Computed values

1. atomic F adsorbed on amorphous SiO2 with 2.1 OSiMe3 and 2.1 OH per nm², coverage 0.69 per nm², reacted: on 1 Si, CH3 came loose from the slab, and in the surface 1 Si-C bond opened: ωB97M-V//r2SCAN+rVV10 (remark: not checked against measurements; one small patch, and a learned potential made the glass; the surface is metastable, as it has a lower form; other products may be lower) reaction energy for chemisorption from the gas, with reaction at the surface (negative = exothermic) -3.06 eV
2. atomic N adsorbed on hydroxylated monoclinic HfO2(-111), with 2.3 terminal OH, 2.3 bridging OH and 2.3 H2O per nm², coverage 0.76 per nm², reacted: NOH2 (with H2O from the surface, on Hf): r2SCAN+rVV10 (remark: not checked against measurements; other products may be lower) reaction energy for chemisorption from the gas, with reaction at the surface (negative = exothermic) -1.92 eV